With MS2, we obtain for the (1 1 0) face of pyrite-type ruthenium(IV) sulfide (7.9 Å film) a calculated minimum direct band gap of 0.391 eV. Experiment gives bulk RuS2 (Pa-3) a smallest direct gap of 1.85 eV.